[revTPSS] Au (Fm-3m): elastic modulus C44 = 45.37 GPa [expt.: C44 = 42 GPa (fcc)]
[Tersoff (force field)] moissanite-6H (SiC): elastic modulus C44 = 159.7 GPa, polycrystalline Poisson's ratio ν (Hill average) = 0.180, empirically estimated Vickers hardness = 27.50 GPa, longitudinal sound velocity v_l (polycrystalline) = 12.05 km/s, isotropic aggregate V_S = 7.527 km/s, Debye temperature from elastic constants = 1133 K [expt.: C44 = 168 GPa (6H, single crystal, 298 K, mixed polytype specimen, predominantly 6H), Poisson's ratio = 0.17 (6H), Vickers hardness = 25 GPa (6H, approximate value, substrate in annealed joint), longitudinal speed of sound = 13300 m/s (6H, 300 K, ultrasonic resonance), Debye temperature = 1200 K (6H, 300 K); SiC (phase not stated): transverse speed of sound = 7.2 km/s (ceramic, armour-grade tile, density 3.155 g/cm3, ultrasonic)]
[MACE-MPA-0 (machine-learned potential)] trigonal NbZrCrN3 (P3m1, No. 156): elastic modulus C44 = 135.6 GPa, largest normal-mode wavenumber at the simulation cell's Brillouin-zone center = 491.7 1/cm, polycrystalline Poisson's ratio ν (Hill average) = 0.322, longitudinal sound velocity v_l (polycrystalline) = 7.328 km/s, isotropic aggregate V_S = 3.755 km/s, Debye temperature from elastic constants = 572.5 K
[MACE-MPA-0 (machine-learned potential)] rhombohedral YSc2Al2As5 (R3m, No. 160): elastic modulus C44 = 32.12 GPa, polycrystalline Poisson's ratio ν (Hill average) = 0.301, longitudinal sound velocity v_l (polycrystalline) = 5.116 km/s, isotropic aggregate V_S = 2.729 km/s, Debye temperature from elastic constants = 331.4 K